First-principles data

- NV⁻ in 3C-SiC (cap: Ge+Ge, back: C) at strain ε = (−2, −2, −1)%: VASP (PBE, k-mesh) zero-phonon line 0.9492 eV, radiative lifetime 117 ns, Stark dipole along z 1.42 D
- ClV⁺ in 3C-SiC: our DFT code (PBE) zero-phonon line 1.050 eV, Huang-Rhys factor S 2.55, Stark dipole along z -1.61 D
- hBN with C on B(1,1) N(0,0) N(1,0) and O on N(0,1) at (+3, +3)% strain: ΔSCF with r2SCAN (spin-purified singlet) zero-phonon line 2.833 eV